Simulation summary

GLLB-SC run on Hf3Si3N8 in Pm, #6 finished: calculated smallest direct gap = 4.013 eV